optB86b-vdW predicts that monoclinic In6SbAs5 [No. 8] has a density of states within about 0.4 eV of the Fermi level of 0.085 states/eV per atom. vdW-DF3-opt1 gives K2LaBiSe4 [P2/m] (remark: doubtful) a mean electron mass of 0.29 electron masses. TM predicts that NbRu2Pt [P4/mmm] has an energy of formation of -0.41 eV per atom. MS1 gives orthorhombic Ba3Sr [No. 65] (remark: doubtful) a mean Fermi velocity of 2.663 10⁵ m/s. rVV10 predicts that monoclinic IBr3Cl4 [No. 6] has a density of 3.235 g/cm³, a mean distance to the nearest neighbour of 2.352 Å, a lattice constant a of 6.069 Å, a lattice constant b of 6.953 Å, a lattice constant c of 6.188 Å and a β of the conventional cell of 91.70 °. PBEsol predicts that orthorhombic Cs2AuI [No. 63] has an energy of formation of -0.93 eV per atom. PBEsol gives trigonal KRhS2 [No. 164] a mean electron mass of 0.43 electron masses. r²SCAN gives V3S2Se4 [P-3m1] (on the lattice of Sn3S2Se4) a density of states within about 0.2 eV of the Fermi level of 0.778 states/eV per atom, a spin polarisation near the Fermi level of 84.07 % and a largest spin moment on one atom of 1.582 μB.